First-principles data

We ran r2SCAN+SOC on Ir2 Mg4 Sc3 Y1 [Amm2] (under biaxial strain of -2.25% in the (010) plane) and found that its density of electronic states g(E) within roughly 0.2 eV on either side of the Fermi level is 0.454 states/eV per atom, its energy relative to the unstrained structure is 4.584 meV atom⁻¹ and its avg. in-plane stress (+ = tension) is -1.679 GPa.
We ran DFT-PBEsol on Sc2InAlN4 [R3m] and found that its atomic volume is 10.8 A^3/atom.
When As1 Bi3 Te6 [R3m] is calculated with MACE-MPA-0+D3(BJ) (machine-learned potential), the Hill-averaged shear modulus G_H is 18.93 GPa, the modulus of elasticity (Hill average) is 49.37 GPa, the elastic stiffness c11 is 72.59 GPa, the elastic stiffness c12 is 24.79 GPa, the elastic stiffness c13 is 32.84 GPa and the elastic stiffness c33 is 53.54 GPa.
When Br1 Cs6 H4 I1 [C2/m] is calculated with DFT-r2SCAN, the ω_max(Γ) of the simulation cell is 631.4 cm-1 and the energy of mixing ΔE_mix (reference states: Cs3H2Br and Cs3H2I, both in space group P-3m1) is 2.368 meV atom⁻¹.
We ran DFT-PBEsol on Au2 Mo1 Pt2 [P-3m1] (+1% strain applied along the [1-100] axis) (remark: without LO-TO splitting) and found that its ω_max(Γ) is 232 cm-1.
When B4PAsSb2 [I-42m] (+1.5% biaxial strain in the (001) plane) is calculated with DFT-HSE06, the theoretical band gap is 1.24 eV.
As measured, Al0.5In0.5N (alloy, wurtzite, P63mc) has an optical gap of 2.56 eV (film, sputtered on sapphire, degenerate n-type 10^20-10^21 cm-3, Burstein-Moss shifted). When Al1 In1 N2 [P3m1] is calculated with GW (G0W0 from PBE), the theoretical band gap is 1.92 eV.
When SrYCuSe3 [Cmcm] is calculated with DFT-HSE06, the theoretical min. direct gap is 2.186 eV.
We ran HSE06+D3(BJ) on HfTi2S3Se3 [P3m1] and found that its theoretical band gap is 0.57 eV.
When Cu3Au-type Pt3Cd ((001) in-plane biaxial strain of +1.6%, no out-of-plane cell relaxation) is calculated with DFT (LDA), the theoretical band gap is 0.00 eV.
When Al2 Na2 S1 Se3 [C2] is calculated with DFT-PBEsol, the atomic volume is 24.8 A^3/atom.
We ran DFT-r2SCAN on spinel nickel germanate (at a pressure of 12 GPa) (remark: without LO-TO splitting) and found that its ω_max(Γ) is 793 cm-1.
We ran DFT-PBEsol on C5 Si2 Ti1 W2 [R3m] (+1% strain applied along the [0001] axis) and found that its minimum optical phonon frequency ω_min at the Γ point (imaginary modes negative) is 45.56 cm-1.
When Ga1 Ru2 W1 [P4/mmm] is calculated with r2SCAN+D3(BJ)-ATM+SOC, the atomic volume is 14.0 A^3/atom.
When Bi4As2Se3S [Cm] is calculated with PBEsol0, the energy of mixing ΔE_mix (reference states: Bi2AsS2 and Bi2AsSe2, both in space group C2/m) is 1.273 meV atom⁻¹.
As measured, Sc2O3 (cubic, Ia-3) has a band gap of 6.0 eV. When Sc2O3 (scandia) [C2/m] is calculated with DD-RSH-CAM, the theoretical band gap is 7.09 eV.
When Lu5 N4 [R-3m] is calculated with DFT (LDA), the density of electronic states g(E) within roughly 0.2 eV on either side of the Fermi level is 0.272 states/eV per atom.
We ran r2SCAN-L on Cu2 Ti1 Zn1 [Fm-3m] and found that its atomic volume is 13.3 A^3/atom.
When As1 Sb1 Sn1 Sr2 [P21/m] is calculated with DFT-PBEsol (remark: without LO-TO splitting), the ω_max(Γ) is 190 cm-1.
When CaAg2Zn2 [I4/mmm] is calculated with SG4, the minimum optical phonon frequency ω_min at the Γ point (imaginary modes negative) is 90.64 cm-1.
We ran DFT-HSE06 on Mg1 Pd1 Pt6 [Fm-3m] and found that its aggregate compressional wave velocity V_P is 4.220 km s⁻¹, its speed of sound (shear waves, polycrystal) is 1.943 km s⁻¹ and its elastic-constant Debye temperature T_D is 264.0 K.
When Be3 Cd2 S3 Se2 [R3m] is calculated with Hartree-Fock (remark: without LO-TO splitting), the ω_max(Γ) is 654 cm-1.
When Cu2 Sn1 Te3 [Imm2] (at a pressure of 3 GPa) is calculated with DFT-PBEsol, the minimum optical phonon frequency ω_min at the Γ point (imaginary modes negative) is 39.84 cm-1.
When In4BAs5 [R3m] is calculated with DFT-PBEsol, the density of electronic states g(E) within roughly 0.2 eV on either side of the Fermi level is 0.055 states/eV per atom.
When Ag1 Fr1 Hg1 S2 [I-4m2] is calculated with WC, the theoretical band gap is 0.20 eV.
When Bi2 Mg2 Sr1 [I4/mmm] (under biaxial strain of +2% in the (001) plane) is calculated with MN12-SX, the theoretical band gap is 0.64 eV.
When Fr4 P2 Zn1 [R-3m] is calculated with DFT-r2SCAN (remark: without LO-TO splitting), the ω_max(Γ) is 408 cm-1.
When Li4SSe [P4/mmm] is calculated with MS2, the ΔE_f is -1.39 eV/atom.
When TaMo2N [C2/m] is calculated with DFT-PBEsol, the speed of sound (shear waves, polycrystal) is 3.127 km s⁻¹ and the elastic-constant Debye temperature T_D is 440.6 K.
When Mg2 P1 Rh2 [P4/mbm] is calculated with PET-OMat-S (machine-learned potential), the atomic volume is 16.2 A^3/atom.
When Mg2ZnIn [Cmmm] (on the lattice of Mg2AuIn) is calculated with DFT-r2SCAN, the mean distance to the closest neighbouring atom is 2.964 angstrom and the average of the 14 shortest interatomic distances from the Zn site is 3.157 angstrom.
When Ge1 In2 Sn1 Te6 [P31m] is calculated with optB88-vdW, the atomic volume is 34.0 A^3/atom.